crystal, space group, system, functional, result
ordered CuIn0.5Al0.5Se0.5S1.5, P1, -, r²SCAN, lowest optical phonon frequency at Γ (imaginary shown as negative) 68.83 cm^-1
Zr4PdZn, P4/mmm, -, r²SCAN, lowest optical phonon frequency at Γ (imaginary shown as negative) 84.95 cm^-1
Cd2Zr3O8, C2/m, -, GGA-PBEsol, lowest optical phonon frequency at Γ (imaginary shown as negative) 88.43 cm^-1; mean high-frequency relative permittivity 4.566; long-wavelength index of refraction (isotropic average) 2.137
ordered Mg0.2Cd0.8O, I-4, -, r²SCAN, lowest optical phonon frequency at Γ (imaginary shown as negative) 80.11 cm^-1
Mg5CdZn2O8, P4/mmm, at 5 GPa, GGA-PBEsol, lowest optical phonon frequency at Γ (imaginary shown as negative) 72.40 cm^-1
AlB2-type vanadium diboride, -, -, AM05, lowest optical phonon frequency at Γ (imaginary shown as negative) 489.1 cm^-1
CaScLi2Ga2, P-3m1, +1.5% isotropic strain within the (0001) plane, GGA-PBEsol, lowest optical phonon frequency at Γ (imaginary shown as negative) 87.15 cm^-1
Zr5Ru3, P4/mmm, -, r²SCAN, lowest optical phonon frequency at Γ (imaginary shown as negative) 62.00 cm^-1
BaHfP2O8, P-3m1, -, MACE-MPA-0 (machine-learned potential), lowest optical phonon frequency at Γ (imaginary shown as negative) -39.52 cm^-1
beta-lead dioxide, -, "uniaxial ε_[100] = +1.5%, ε⊥ = 0", r²SCAN, lowest optical phonon frequency at Γ (imaginary shown as negative) 63.01 cm^-1
CaPtSn2Si, I4mm, -, r²SCAN, lowest optical phonon frequency at Γ (imaginary shown as negative) 77.15 cm^-1
AgZr3, I4/mmm, -, r²SCAN, lowest optical phonon frequency at Γ (imaginary shown as negative) 69.49 cm^-1